DFT results

When Ti2TaAl3 in #47 ((100) in-plane biaxial strain of +1%) is calculated with SevenNet-0 (machine-learned potential), the energy relative to the unstrained cell is 1.149 meV/atom and the mean in-plane stress, positive in tension is 1.036 GPa.
When CdHgZn2Te4 in #160 ((0001) in-plane biaxial strain of +2.25%, no out-of-plane cell relaxation) is calculated with PET-OMAD-S (machine-learned potential), the energy relative to the unstrained cell is 9.279 meV/atom and the mean in-plane stress, positive in tension is 2.011 GPa.
When Cd8SSeTe6 in #25 ((100) in-plane biaxial strain of +1%, no out-of-plane cell relaxation) is calculated with Stillinger-Weber (force field), the energy relative to the unstrained cell is 2.056 meV/atom and the mean in-plane stress, positive in tension is 1.025 GPa.
We ran MACE-MPA-0 (machine-learned potential) on MnCoNi6 in #12 ((001) in-plane biaxial strain of -1%) and found that its energy relative to the unstrained cell is 2.258 meV/atom and its mean in-plane stress, positive in tension is -3.282 GPa.
When α-Ga ((100) in-plane biaxial strain of +1%) is calculated with GGA-PBE (remark: doubtful: the k-mesh, or the interpolation on it, may be too coarse), the energy relative to the unstrained cell is 1.328 meV/atom and the mean in-plane stress, positive in tension is 0.762 GPa.
We ran CHGNet 0.3.0 (machine-learned potential) on W3MoO12 in #47 (uniaxially strained by +0.5% along [100]) and found that its energy relative to the unstrained cell is 0.529 meV/atom and its uniaxial stress, positive in tension is 2.423 GPa.
When BiFe2SbO6 in #8 ((100) in-plane biaxial strain of +2%) is calculated with SevenNet-0 (machine-learned potential), the energy relative to the unstrained cell is 3.986 meV/atom and the mean in-plane stress, positive in tension is 2.173 GPa.
When Fe in #139 ((001) in-plane biaxial strain of -1.5%, no out-of-plane cell relaxation) is calculated with MEAM (force field), the energy relative to the unstrained cell is 10.49 meV/atom and the mean in-plane stress, positive in tension is -8.551 GPa.
We ran r²SCAN on perovskite CsCdF3 ((001) in-plane biaxial strain of -2.4%) and found that its energy relative to the unstrained cell is 10.13 meV/atom and its mean in-plane stress, positive in tension is -3.658 GPa.
When SnSi3Ge4 in #156 ((0001) in-plane biaxial strain of +3.6%, no out-of-plane cell relaxation) is calculated with GFN1-xTB (tight binding), the energy relative to the unstrained cell is 28.26 meV/atom and the mean in-plane stress, positive in tension is 4.573 GPa.
We ran PET-OMat-S (machine-learned potential) on LuYCo4 in F-43m (+2% uniaxial strain along [110]) and found that its energy relative to the unstrained cell is 1.454 meV/atom and its uniaxial stress, positive in tension is 1.579 GPa.
When Al5PAs4 in #82 ((001) in-plane biaxial strain of -4.5%, no out-of-plane cell relaxation) is calculated with GGA-PBEsol, the energy relative to the unstrained cell is 53.01 meV/atom and the mean in-plane stress, positive in tension is -9.174 GPa.
We ran GFN1-xTB (tight binding) on CuPt-ordered GaAlAs2 (uniaxially strained by +3.6% along [0001]) and found that its energy relative to the unstrained cell is 8.424 meV/atom and its uniaxial stress, positive in tension is 3.263 GPa.
When Na3Pb2 in #12 (shear strain of +4.5% between the [001] and [010] directions) is calculated with PET-OMat-S (machine-learned potential), the energy relative to the unstrained cell is 1.534 meV/atom and the shear stress is 0.362 GPa.
When W2MoSi6 in #12 (uniaxially strained by +0.75% along [100]) is calculated with PET-OMat-S (machine-learned potential), the energy relative to the unstrained cell is 0.986 meV/atom and the uniaxial stress, positive in tension is 3.074 GPa.
When BaSrTi2O6 in #25 ((100) in-plane biaxial strain of -1%) is calculated with GGA-PBEsol (remark: doubtful: the cell's symmetry or starting geometry may have kept it from a lower structure), the energy relative to the unstrained cell is 2.431 meV/atom and the mean in-plane stress, positive in tension is -2.989 GPa.